First-principles data

Compound; Symmetry; System; Theory; Remark; Result
Cr2FeIrN; Pmm2, no. 25; -; r²SCAN; -; "shortest Cr–N bond length 1.94 Å; shortest Fe–N bond length 1.94 Å; shortest Fe–Ir bond length 2.63 Å"
HfTi4Zn5; P4/mmm, no. 123; -; r²SCAN; -; ρλ figure of merit along the worst transport axis 55.0 ×10⁻¹⁶ Ω m²
BaPd2As; I4_1/amd, no. 141; -; r2SCAN+rVV10; -; "Bader volume averaged over Ba sites 30.0 Å3; Bader volume averaged over Pd sites 25.7 Å3; Bader volume averaged over As sites 26.5 Å3"
Hf2AuP; R-3m, no. 166; -; r²SCAN; -; bulk modulus B 142 GPa
HfMnNiAl5; I4mm, no. 107; -; r²SCAN; -; "number of electrons in occupied 3p states per Al atom 2.2; Al 3p-band center vs. E_F (occupied states) -4.00 eV"
CaBiFe2O6; R3, no. 146; -; r2SCAN+U; -; E_f -1.9 eV per atom
C12H16Cl2N2Si; P-1, no. 2; -; r2SCAN+rVV10; -; "elastic stiffness C45 -1.8 GPa; elastic stiffness C46 -2.4 GPa; elastic stiffness C56 2.5 GPa"
Rb3Cu2NiCl9; P-3m1, no. 164; -; r2SCAN+U; -; "copper site moment 0.53 μ_B; nickel site moment -1.60 μ_B"
NiFeF4; Pnc2, no. 30; -; r2SCAN+U; -; theoretical min. direct gap 2.97 eV
C16H12Cl2F2N2; P2_1/c, no. 14; -; r2SCAN+rVV10; -; "magnitude of C_Q(Cl) 71.2 MHz; highest nuclear quadrupole resonance frequency of chlorine 35.7 MHz; electric field gradient V_zz at F 27.6 ×10²¹ V/m²; η_Q(F) 0.18"
C7H8CuIN2O; P-1, no. 2; -; r2SCAN+rVV10; -; "shortest H–O bond length 0.99 Å; shortest H–C bond length 1.08 Å; shortest N–C bond length 1.29 Å; C–C nearest-neighbor distance 1.38 Å; shortest N–Cu bond length 1.98 Å; shortest H–I bond length 2.42 Å"
CaPd5P2; Immm, no. 71; -; r²SCAN; -; "N_3d(E_F) of Ca in states/(eV·Ca atom) 0.35; N_4d(E_F) of Pd in states/(eV·Pd atom) 0.49; N_3p(E_F) of P in states/(eV·P atom) 0.74"
Ba2AgAu3; Fmmm; -; r²SCAN; -; "width of the hyperbolic frequency range 0.00 eV; avg. Im ε_inter for λ from 800 to 2500 nm 15"
Y3GeOS; P2_1/m, no. 11; -; r²SCAN; -; "ε_1 at 633 nm 5.6; optical dielectric constant (imaginary part, 633 nm) 8.2"
Cu2SbSe3; C2/m; 121Sb Mössbauer spectrum; r2SCAN+rVV10; -; "Sb isomer shift relative to InSb -6.11 mm/s; Sb quadrupole coupling constant 1.96 mm/s; electric field gradient V_zz at Sb -4.47 ×10²¹ V/m²; η_Q(Sb) 0.42"
Mn2Pd9Au; P4/mmm, no. 123; -; r²SCAN; -; magnetic moment 0.0 μB per atom
Zr2MnNi3; P6_3/mmc, no. 194; -; r²SCAN; -; magnetic moment 0.0 μB per atom
SiCl3F; Pnma, no. 62; -; r2SCAN+rVV10; -; "shortest Si–F bond length 1.58 Å; shortest Si–Cl bond length 2.01 Å"
ScCoRuGe; F-43m, no. 216; -; r²SCAN; -; "imaginary dielectric function ε_2 (interband only) at 3 eV 18; imaginary dielectric function ε_2 (interband only) at 5 eV 14"
La3Al9Ge2; Immm, no. 71; -; r²SCAN; -; "mean Bader charge on lanthanum atoms 1.28 e; mean Bader charge on aluminum atoms -0.11 e; mean Bader charge on germanium atoms -1.42 e"
Sr2Ag2Zn3; C2/m, no. 12; -; r²SCAN; -; elastic stiffness C46 4.2 GPa
RbCr3Se3; P63/m; -; HSE06; -; theoretical energy band gap 1.7 eV
CeIn2GaCl6; P2_1/c, no. 14; -; r2SCAN+U; -; "shortest Ce–Cl bond length 2.76 Å; shortest Ga–Cl bond length 2.99 Å; shortest In–Cl bond length 3.02 Å"
K2ZnZr2F12·6H2O; P2_1/c, no. 14; -; r²SCAN; -; energy separation ΔE to the next valence band 0.00 eV
Tl3CaCu2F9; C2, no. 5; -; r2SCAN+U; -; "mean Bader charge on thallium atoms 0.88 e; mean Bader charge on calcium atoms 1.67 e; mean Bader charge on copper atoms 1.44 e; mean Bader charge on fluorine atoms -0.80 e"
CaAu2Al3; C2/m, no. 12; -; r²SCAN; -; "shear modulus G 39.7 GPa; elastic modulus 104 GPa; transverse contraction ratio 0.31; mass per unit volume 7.35 g cm⁻³; modulus of hydrostatic compression 92.2 GPa; universal elastic anisotropy index 0.15"
NbV2Ru3; P4/mmm, no. 123; -; r²SCAN; -; ρλ figure of merit along the worst transport axis 36.0 ×10⁻¹⁶ Ω m²
BaPt3Al5; Cmcm; -; r²SCAN; -; "ε_1 at 633 nm -8.4; optical dielectric constant (imaginary part, 633 nm) 11"
CaMg3GeN4; I4_1/a, no. 88; -; r²SCAN; -; "shortest Ge–N bond length 1.86 Å; shortest Mg–N bond length 1.98 Å; shortest Ca–N bond length 2.54 Å"
C10H20N2O6; P2_1/c, no. 14; -; r2SCAN+rVV10; -; "shortest H–N bond length 1.04 Å; shortest C–H bond length 1.09 Å; shortest C–O bond length 1.25 Å"
Y2Ni9Al; Cmmm, no. 65; -; r²SCAN; -; "μ_0M_s 0.13 T; spin polarization at E_F -43 %"
ScNiAl; P-62m, no. 189; -; r²SCAN; metallic, and in good metals electrons carry most of the heat; "Wiedemann–Franz electronic thermal conductivity at 300 K 20 W/m·K; B/G 3.68; longitudinal elastic wave velocity (v_l) 5.89 km s⁻¹; transverse speed of sound 2.63 km s⁻¹; mean sound velocity v_m 2.97 km s⁻¹; Debye temperature 352 K; minimum phonon thermal conductivity 0.99 W/m·K"